| compound | symmetry | system | functional | remark | total magnetic moment per atom [Bohr magnetons per atom] | measured |
|---|---|---|---|---|---|---|
| Co3Au3Sn2 | R-3m, no. 166 | - | AM05 | - | 0.47 | - |
| Zr2V12Fe5 | R-3m, no. 166 | - | GGA-PBE | - | 0.25 | - |
| Ru2Co | P-3m1 | - | RPBE | - | 0.45 | - |
| FePtNi6 | P4/mmm | - | GGA-PBEsol | - | 0.83 | - |
| VS2 | - | two-dimensional (2D) nanosheet, cell parameters taken from VSe2 | GGA-PBEsol | doubtful | 0.20 | - |
| MnCo2Ni | Pmma, no. 51 | +2% [010] uniaxial strain | TPSS | - | 1.72 | - |
| VTeSe | P3m1, no. 156 | - | DFT-LDA | - | 0.08 | - |
| Ni2Sn2O7 | Fd-3m, no. 227 | - | r²SCAN | - | 0.18 | - |
| Ni7Ag2Cu19 | P4/mmm | - | GGA-PBE | - | 0.00 | - |
| H2MnO2 | C2/m | - | optB86b-vdW+U | - | 0.00 | - |
| Fe3CoNi8 | P2/m, no. 10 | - | GGA-PBEsol | - | 1.23 | - |
| YNiBO4 | Pnma, no. 62 | - | PBE+U | - | 0.00 | - |
| SrMnO3 | Pm-3m, no. 221 | - | WC | - | 0.00 | - |
| FeMoPBi | P3m1, no. 156 | - | r²SCAN | - | 0.43 | - |
| Mg4VN4 | P-43m, no. 215 | - | LAK | - | 0.11 | - |
| Ba2SrIrO6 | Fm-3m | -3% uniaxial strain along [001], other dimensions held | GGA-PBEsol | not the ground state; doubtful | 0.00 | - |
| Sr2RuHfO6 | I4/m, no. 87 | - | DFT-LDA | - | 0.20 | - |
| fluorite-type CrO2 | Fm-3m | - | r²SCAN | - | 0.67 | CrO2 (P42/mnm): saturation moment per atom = 0.677 μB |
| Fe3CoMnNi | P4mm, no. 99 | cell parameters taken from Fe3CoPtNi | DFT-LDA | - | 1.70 | - |
| HfVO4 | Pc, no. 7 | under biaxial strain of +1.5% in the (010) plane | GGA-PBEsol | - | 0.17 | - |
| CrVS4 | Cmmm, no. 65 | - | GGA-PBE | - | 0.49 | - |
| cubic KCoF3 | - | - | DFT-LDA | - | 0.60 | - |
| Ag2MnO3 | Cmc21 | - | r²SCAN | - | 0.50 | - |
| Fe2Ni | I4/mmm | started as I4/mmm | GGA-PBE | - | 1.94 | - |
| Ta3FeS6 | P6_322, no. 182 | -0.5% [0001] uniaxial strain | r²SCAN | - | 0.10 | - |
| V4Ni2C | Fd-3m | - | GGA-PBE | - | 0.00 | - |
| FeRhO4 | - | two-dimensional (2D) nanosheet | rSCAN | - | 0.45 | - |
| CoAg3 | Pmm2, no. 25 | -3% [100] uniaxial strain | PW91 | - | 0.43 | - |
| InFeO3 | P63/mmc | -2% biaxial strain in the (0001) plane | GGA-PBEsol | - | 0.52 | - |
| MnAu | Pm-3m | on the lattice of MnZn | GGA-PBEsol | - | 1.76 | - |
| Ca3PVO7 | I4mm | - | DFT-LDA | - | 0.12 | - |
| RuCoCdAl | P4mm, no. 99 | - | optB88-vdW | - | 0.27 | - |